First-principles data

low-cristobalite SiO₂ (101) facet terminated by single silanols at 4.9/nm², C atom (bonded to 2 H, O and C; one of 4 alike) of intact adsorbed Ti(OEt)4, coverage 0.61 per nm² | r²SCAN ΔSCF on r²SCAN+rVV10 geometries (remark: not checked against measurements) | core-level C 1s binding-energy shift (relative to C bonded to 2 H, O and C in gaseous Ti(OEt)4): -0.38 eV | initial-state part of the C 1s shift (relative to C bonded to 2 H, O and C in gaseous Ti(OEt)4): 0.35 eV
surface-fluorinated monoclinic HfO₂(001) bearing 7.6 bridging fluorine atoms per square nanometer, surface Hf atom (bonded to 4 O and 2 F, and to N of the adsorbate; 1.0 Å below the adsorbate-free surface's top heavy atom) beside intact adsorbed aniline, coverage 0.95 per nm² | r²SCAN+rVV10 (remark: one of several forms of this termination; the surface is metastable, as it has a lower form) | smallest bonded Hf–O distance: 1.93 Å | d_max(Hf–O): 2.26 Å | smallest bonded Hf–F distance: 2.11 Å | d_max(Hf–F): 2.18 Å | distance from surface Hf to the bonded N atom of the adsorbate: 2.39 Å
pristine Ru(0001) slab, band of the symmetric stretch of H bonded to B and Ru (the lower in wavenumber of 2 such; one mode per cell) at the reacting site after the step BH3 → BH2* + H*, 1.0 nm² cell | r²SCAN+rVV10 (remark: not checked against measurements; the product may have lower forms) | infrared band strength per cell for out-of-plane polarisation: 0.1 km/mol